{"formula": "baddeleyite (zirconium oxide)", "case": "Os_Zr center, charge 0, spin 1, about C1 symmetry, nucleus: Zr with 7 O at 2.06 to 2.33 Å, 3.36 Å from the atom with the most spin", "xc": "PBEsol on HSE06 geometries", "remark": "hardly checked against measurements for such a metal; the isotropic part lacks core polarization", "⁹¹Zr dipolar hyperfine term T (A∥ = a_iso + 2T) [MHz]": -0.81}